First-principles data

r²SCAN run on ScFe₂Si₂ (space group I4/mmm) finished: average volume of scandium atoms by Bader partitioning = 10.9 Å^3, average volume of iron atoms by Bader partitioning = 12.9 Å^3, average volume of silicon atoms by Bader partitioning = 17.6 Å^3
r²SCAN run on Y₂AsSe (space group I4₁/amd) finished: average volume of yttrium atoms by Bader partitioning = 15.8 Å^3, average volume of arsenic atoms by Bader partitioning = 33.6 Å^3, average volume of selenium atoms by Bader partitioning = 31.9 Å^3
r²SCAN run on Mg₅Sb₄ (space group Cmce) finished: average volume of magnesium atoms by Bader partitioning = 7.5 Å^3, average volume of antimony atoms by Bader partitioning = 46.5 Å^3
r²SCAN run on Ca₂NiAs₂ (space group C2/m) finished: average volume of calcium atoms by Bader partitioning = 14.2 Å^3, average volume of nickel atoms by Bader partitioning = 18.1 Å^3, average volume of arsenic atoms by Bader partitioning = 30.5 Å^3
r²SCAN run on ScIrSb (space group Pnma) finished: average volume of scandium atoms by Bader partitioning = 11.4 Å^3, average volume of iridium atoms by Bader partitioning = 25.6 Å^3, average volume of antimony atoms by Bader partitioning = 21.1 Å^3
r²SCAN run on Hf₂ON₂ (space group Cc) finished: average volume of hafnium atoms by Bader partitioning = 10.7 Å^3, average volume of oxygen atoms by Bader partitioning = 13.0 Å^3, average volume of nitrogen atoms by Bader partitioning = 14.2 Å^3
r2SCAN+rVV10 run on Bi₂GaSe₄Cl (space group C2/m) finished: average volume of bismuth atoms by Bader partitioning = 23.2 Å^3, average volume of gallium atoms by Bader partitioning = 12.4 Å^3, average volume of selenium atoms by Bader partitioning = 28.5 Å^3, average volume of chlorine atoms by Bader partitioning = 28.4 Å^3
r²SCAN run on K2PaF7 (space group C2/c) finished: average volume of potassium atoms by Bader partitioning = 19.2 Å^3, average volume of protactinium atoms by Bader partitioning = 13.8 Å^3, average volume of fluorine atoms by Bader partitioning = 14.3 Å^3
r²SCAN run on YbRhIn₄ (space group Pmma) finished: average volume of ytterbium atoms by Bader partitioning = 18.7 Å^3, average volume of rhodium atoms by Bader partitioning = 21.3 Å^3, average volume of indium atoms by Bader partitioning = 24.0 Å^3
r2SCAN+rVV10 run on Cs₂CeBi₂Se₆ (space group C2/m) finished: average volume of cesium atoms by Bader partitioning = 39.0 Å^3, average volume of cerium atoms by Bader partitioning = 19.7 Å^3, average volume of bismuth atoms by Bader partitioning = 23.8 Å^3, average volume of selenium atoms by Bader partitioning = 37.9 Å^3
r2SCAN+U+rVV10 run on Ni(HSeO3)2·4H2O (space group C2/c) finished: average volume of nickel atoms by Bader partitioning = 8.7 Å^3, average volume of hydrogen atoms by Bader partitioning = 1.6 Å^3, average volume of selenium atoms by Bader partitioning = 17.3 Å^3, average volume of oxygen atoms by Bader partitioning = 16.7 Å^3
r²SCAN run on Er2Ti3Si4 (space group P41212) finished: average volume of erbium atoms by Bader partitioning = 15.6 Å^3, average volume of titanium atoms by Bader partitioning = 11.5 Å^3, average volume of silicon atoms by Bader partitioning = 23.1 Å^3
r²SCAN run on K₂Cu₂PaS₄ (space group C2/m) finished: average volume of potassium atoms by Bader partitioning = 20.9 Å^3, average volume of copper atoms by Bader partitioning = 13.0 Å^3, average volume of protactinium atoms by Bader partitioning = 19.7 Å^3, average volume of sulfur atoms by Bader partitioning = 28.3 Å^3
r²SCAN run on TaPdPt (space group Ama2) finished: average volume of tantalum atoms by Bader partitioning = 12.5 Å^3, average volume of palladium atoms by Bader partitioning = 16.4 Å^3, average volume of platinum atoms by Bader partitioning = 19.0 Å^3
r²SCAN run on RbNaPdF₆ (space group P312) finished: average volume of rubidium atoms by Bader partitioning = 27.2 Å^3, average volume of sodium atoms by Bader partitioning = 8.4 Å^3, average volume of palladium atoms by Bader partitioning = 10.4 Å^3, average volume of fluorine atoms by Bader partitioning = 16.8 Å^3
r²SCAN run on Tl2Ca2O5 (space group Cmc21) finished: average volume of thallium atoms by Bader partitioning = 16.0 Å^3, average volume of calcium atoms by Bader partitioning = 11.9 Å^3, average volume of oxygen atoms by Bader partitioning = 14.3 Å^3
r2SCAN+rVV10 run on Ba₃Th₂HfAs₆ (space group C2/m) finished: average volume of barium atoms by Bader partitioning = 28.0 Å^3, average volume of thorium atoms by Bader partitioning = 23.5 Å^3, average volume of hafnium atoms by Bader partitioning = 15.6 Å^3, average volume of arsenic atoms by Bader partitioning = 35.3 Å^3
r2SCAN+rVV10 run on C₇H₈BrNO (space group P1̄) finished: average volume of carbon atoms by Bader partitioning = 9.7 Å^3, average volume of hydrogen atoms by Bader partitioning = 6.0 Å^3, average volume of oxygen atoms by Bader partitioning = 16.3 Å^3, average volume of nitrogen atoms by Bader partitioning = 13.8 Å^3, average volume of bromine atoms by Bader partitioning = 35.7 Å^3
r²SCAN run on Ce₂PH₄ (space group R3̄m) finished: average volume of cerium atoms by Bader partitioning = 18.6 Å^3, average volume of phosphorus atoms by Bader partitioning = 24.7 Å^3, average volume of hydrogen atoms by Bader partitioning = 7.9 Å^3
r²SCAN run on Y₂Mg₃Pt₄ (space group P2₁/c) finished: average volume of yttrium atoms by Bader partitioning = 14.9 Å^3, average volume of magnesium atoms by Bader partitioning = 5.9 Å^3, average volume of platinum atoms by Bader partitioning = 32.0 Å^3
r²SCAN run on Zr₂Ni₂Zn₃ (space group C2/m) finished: average volume of zirconium atoms by Bader partitioning = 14.8 Å^3, average volume of nickel atoms by Bader partitioning = 16.0 Å^3, average volume of zinc atoms by Bader partitioning = 14.9 Å^3
r²SCAN run on Mo₄FeB₃ (space group I4/mcm) finished: average volume of molybdenum atoms by Bader partitioning = 13.1 Å^3, average volume of iron atoms by Bader partitioning = 9.7 Å^3, average volume of boron atoms by Bader partitioning = 9.0 Å^3
r²SCAN run on ScFeNiP2 (space group I-4m2) finished: average volume of scandium atoms by Bader partitioning = 10.6 Å^3, average volume of iron atoms by Bader partitioning = 11.1 Å^3, average volume of nickel atoms by Bader partitioning = 11.2 Å^3, average volume of phosphorus atoms by Bader partitioning = 16.0 Å^3
r²SCAN run on CsRh5Se8 (space group C2/m) finished: average volume of cesium atoms by Bader partitioning = 35.0 Å^3, average volume of rhodium atoms by Bader partitioning = 15.6 Å^3, average volume of selenium atoms by Bader partitioning = 24.2 Å^3
r²SCAN run on LaAuZn₂In (space group I4̄m2) finished: average volume of lanthanum atoms by Bader partitioning = 23.5 Å^3, average volume of gold atoms by Bader partitioning = 26.1 Å^3, average volume of zinc atoms by Bader partitioning = 17.6 Å^3, average volume of indium atoms by Bader partitioning = 22.2 Å^3
r2SCAN+rVV10 run on Y(OH)₂Br (space group P2₁/m) finished: average volume of yttrium atoms by Bader partitioning = 12.8 Å^3, average volume of oxygen atoms by Bader partitioning = 13.5 Å^3, average volume of hydrogen atoms by Bader partitioning = 2.2 Å^3, average volume of bromine atoms by Bader partitioning = 30.8 Å^3
r²SCAN run on ScIr₄CuGa₂ (space group P4/mmm) finished: average volume of scandium atoms by Bader partitioning = 8.7 Å^3, average volume of iridium atoms by Bader partitioning = 18.4 Å^3, average volume of copper atoms by Bader partitioning = 9.7 Å^3, average volume of gallium atoms by Bader partitioning = 10.4 Å^3
r²SCAN run on Hf₂V₃Al (space group R3̄m) finished: average volume of hafnium atoms by Bader partitioning = 17.2 Å^3, average volume of vanadium atoms by Bader partitioning = 16.5 Å^3, average volume of aluminum atoms by Bader partitioning = 18.1 Å^3
r2SCAN+rVV10 run on Rb2HgPtBr6 (space group Fm-3m) finished: average volume of rubidium atoms by Bader partitioning = 30.9 Å^3, average volume of mercury atoms by Bader partitioning = 24.3 Å^3, average volume of platinum atoms by Bader partitioning = 17.2 Å^3, average volume of bromine atoms by Bader partitioning = 35.5 Å^3
r²SCAN run on BaSr₃Ag₄ (space group Im3̄m) finished: average volume of barium atoms by Bader partitioning = 28.7 Å^3, average volume of strontium atoms by Bader partitioning = 21.8 Å^3, average volume of silver atoms by Bader partitioning = 37.7 Å^3
r²SCAN run on Zr2Se2S (space group C2/c) finished: average volume of zirconium atoms by Bader partitioning = 13.9 Å^3, average volume of selenium atoms by Bader partitioning = 29.3 Å^3, average volume of sulfur atoms by Bader partitioning = 25.6 Å^3
r²SCAN run on Ba₃Sr₂Ca₈ (space group C2/m) finished: average volume of barium atoms by Bader partitioning = 47.8 Å^3, average volume of strontium atoms by Bader partitioning = 38.4 Å^3, average volume of calcium atoms by Bader partitioning = 56.0 Å^3